With DFT-PBE, we obtain for hexagonal K6HgTe4 (P63mc, #186) a calculated smallest direct gap of 1.320 eV. Calculations on an ultrathin sheet of ordered In0.5Ga0.5Se (+2.25% biaxial strain in its plane) with PBE0@PBE yield a calculated smallest direct gap of 2.545 eV. With DFT-PBEsol, we obtain for orthorhombic Fe4Co3Pt (Cmmm, #65) a lattice constant a of 6.380 Å, a b lattice parameter of 7.696 Å, a unit-cell edge length c of 3.800 Å, a theoretical density of 10.60 g/cc, a mean distance to the closest neighbouring atom of 2.441 Å and a shortest Fe nearest-neighbour distance of 2.388 Å. Calculations on monoclinic RhCo6Ni (Pm, #6) with PET-OMat-S (machine-learned potential) yield a formation enthalpy of 0.04 eV per atom. Calculations on hexagonal TiHfSi (P63/mmc, #194) (+2.4% biaxial strain in the (0001) plane) with DFT-PBE yield an atomic volume of 17.3 Å3/atom. With DFT-PBEsol, we obtain for hexagonal Sc3NSe3 (P-62m, #189) (+1.5% uniaxial strain along [11-20]) a near-Fermi-level density of states (DOS, window half-width ≈ 0.2 eV) of 0.064 states/eV per atom, a strain energy per atom of 1.318 meV/atom and a σ (uniaxial, tension positive) of 1.581 GPa. With DFT (LDA), we obtain for monoclinic MnFe2Co (P2/m, #10) (+1% biaxial strain in the (001) plane) a near-Fermi-level density of states (DOS, window half-width ≈ 0.2 eV) of 1.528 states/eV per atom, a DOS spin polarization near EF of 22.48 % and a maximum atom-resolved spin moment of 2.183 μ_B. With DFT-PBE, we obtain for monoclinic PtPdMg2 (C2/m, #12) an atomic volume of 16.6 Å3/atom. With SevenNet-0 (machine-learned potential), we obtain for orthorhombic SnGeO2Se2 (Cmmm, #65) (remark: doubtful: it relaxed to a cell whose proportions differ from the given one's by over 8%) a formation enthalpy of -0.65 eV per atom. Calculations on trigonal Mg4GeSnO8 (P3m1, #156) with DFT-PBEsol yield a theoretical density of 4.281 g/cc, a mean distance to the closest neighbouring atom of 1.908 Å, a lattice constant a of 6.044 Å, a unit-cell edge length c of 5.108 Å and an average Sn-site bond length (4 nearest neighbors) of 1.963 Å. With PET-OMat-S (machine-learned potential), we obtain for trigonal Zr4In2CN (P-3m1, #164) a c44 of 65.84 GPa. Calculations on trigonal ordered Si0.5Ge0.25Sn0.25 (P3m1, #156) (+3% biaxial strain in the (0001) plane, other dimensions held) with GFN1-xTB (tight binding) yield a lowest zone-center optical phonon frequency (negative if imaginary) of 47.14 cm^-1. Calculations on KTlTeF6 (P42/mmc) (at 3 GPa) with PET-OMat-S (machine-learned potential) yield an atomic volume of 17.4 Å3/atom. Calculations on rhombohedral SnSb2Se2Te2 (R3m, #160) (+3% uniaxial strain along [1-100], other dimensions held) with DFT (LDA) yield a calculated bandgap of 0.00 eV. Calculations on trigonal Hf3NbFe8 (P3m1, #156) with DFT-PBEsol yield a total magnetic moment per atom of 1.07 Bohr magnetons per atom. As measured, Hf0.5Ti0.5O2 (orthorhombic, Pbcn) has an optical gap of 3.42 eV (film, annealed, indirect allowed transition, XPS Hf:Ti 0.38:0.62, optical absorption). With DFT-r2SCAN, we obtain for tetragonal ordered Hf0.5Ti0.5O2 (I41md, #109) a calculated bandgap of 2.73 eV.